formula; symmetry; system; method; remark; result; measured
amorphous InGaZnO4 (cooled at 3 K/ps); -; "In atom (bonded to 5 O; 3.17 Å from the defect) at an O vacancy holding two H (charge 0; as two H on metals; the missing O was bonded to 1 In, 1 Ga and 1 Zn; nearest metals Zn at 2.1 Å, In at 2.1 Å, Zn at 2.7 Å, Ga at 3.0 Å and Ga at 3.1 Å)"; LAK on r2SCAN geometries; "such values missed their lab check, which had only other elements; a learned potential made the glass"; quadrupole coupling constant C_Q of ¹¹⁵In 280 MHz; -
gas-phase reaction Si(NMe2)3(O2CH) → SiH(NMe2)3 + CO2; -; -; PBE0-D3(BJ); not checked against measurements; "enthalpy of activation at 298 K (one step) 211.3 kJ mol⁻¹; single-step entropy of the transition state relative to the reactants at 298 K and 1 bar -12 J/(mol K)"; -
In₂Ca₂SrGe; Cmcm; r²SCAN geometry, a < b < c setting; GGA-PBEsol; -; average Fermi velocity 4.67 ×10⁵ m/s; -
Si (silicon); -; nearest-neighbor Cᵢ–Ga_Si pair, charge 0, spin 1/2, about C2v symmetry, nucleus: Si with 1 Ga at 2.32 Å and 3 Si at 2.33 to 2.34 Å, 3.51 Å from the atom with the most spin, mean of 2 alike; r2SCAN on HSE06 geometries; the isotropic part lacks core polarization; "²⁹Si a_iso -42.8 MHz; anisotropic ²⁹Si hyperfine constant b (A∥ = a + 2b) -4.57 MHz"; -
removal of one iodine atom from an isolated GaOI molecule to leave GaO; -; -; r2SCAN-D4//ωB97X-D3(BJ); not checked against measurements; dissociation energy at 0 K 2.57 eV; -
gaseous Cr(acac)3; -; name: tris(acetylacetonato)chromium; PBE0-D3(BJ)//ωB97X-D3(BJ); not checked against measurements; "IP_vert 7.49 eV; EA (vertical) 0.39 eV"; -
substrate-free 1L 2H-MoS₂ with one I adatom; -; -; r2SCAN+rVV10 + spin-orbit coupling; such values missed their lab check; "E(+/0) - E_VBM 0.06 eV; E_CBM - E(+/0) 1.67 eV; position of the +1/0 defect transition level relative to E_vac -6.06 eV; E(0/-) - E_VBM 1.43 eV; E_CBM - E(0/-) 0.30 eV; position of the 0/-1 defect transition level relative to E_vac -4.70 eV"; -
α-quartz silica; -; point defect Fe_Si, spin magnetic moments of 5 and 4 μB in charge states -1 and -2, respectively; r²SCAN; such values missed their lab check; "lattice relaxation energy in charge state -1, starting from the relaxed structure of charge state -2 1.18 eV; Huang–Rhys factor for lattice relaxation after the charge-state change -2 → -1, evaluated in charge state -1 28; effective phonon energy at charge -1, -1/-2 configuration coordinate 34 meV; lattice relaxation energy in charge state -2, starting from the relaxed structure of charge state -1 0.98 eV; Huang–Rhys factor for lattice relaxation after the charge-state change -1 → -2, evaluated in charge state -2 24; effective phonon energy at charge -2, -1/-2 configuration coordinate 31 meV"; -
amorphous In-Ga-Zn-O (In:Ga:Zn = 2:1:2); -; hydroxyl's O at interstitial H (charge +1); r2SCAN with a full core hole; "such values missed their lab check; a learned potential made the glass; some sites aren't minima in HSE06; some sites include a lasting rearrangement of the glass"; "mean O K-edge XAS centroid shift over 14 sites, relative to the same atom in the defect-free structure 0.97 eV; lowest value over 14 sites of the oxygen K-edge X-ray absorption centroid shift, referenced to the same atom without the defect 0.58 eV; maximum signed shift among 14 sites of the O K-edge NEXAFS centroid from that of the same atom in the defect-free cell 1.45 eV; spread (1 s.d.) of the shift in the centre of gravity of the O K-edge absorption among 14 sites 0.24 eV; O K-edge absorption centroid shift relative to the same atom without the defect, averaged over the 3 sites coordinated by 2 In and 1 Zn 1.19 eV; O K-edge absorption centroid shift relative to the same atom without the defect, averaged over the 3 sites coordinated by 1 In and 1 Zn 0.82 eV"; -
Al (aluminum); Fm-3m; hydrostatic pressure fixed at 4 GPa; RPBE; -; a-axis length 3.999 Å; Al (fcc, Fm-3m) at ambient pressure: a = 4.049 Å
substitutional niobium at the Hf site in the 180° polarization domain wall lying on (010) in Pca2_1 HfO₂; -; same tetragonal distortion in both domains, no polar-layer offset, q = +1, defect at nonpolar parent coordinates (0, 0, 0), 53 Å² of DW per defect; r2SCAN+rVV10; -; "shortest Nb bond length at the most stable site at the domain wall 1.90 Å; q_Bader(Nb) at the most stable domain-wall site 2.89 e; min. Nb bond length (preferred domain) 1.90 Å; AIM charge of Nb (Bader partitioning) in the domain of lowest energy 2.89 e"; -
the reaction IrF6(g) + 3 SiH(CH3)3(g) → Ir(s) + 3 SiF(CH3)3(g) + 3 HF(g); -; -; optB88-vdW//rev-vdW-DF2; this method missed its lab check, putting depositions too far uphill; "reaction energy (electronic) -9.93 eV; free energy of reaction, ΔG_r, at 200 °C and a partial pressure of 1 bar for each gas -11.13 eV; free energy of reaction, ΔG_r, at 300 °C and a partial pressure of 1 bar for each gas -11.40 eV; free energy of reaction, ΔG_r, at 400 °C and a partial pressure of 1 bar for each gas -11.68 eV"; -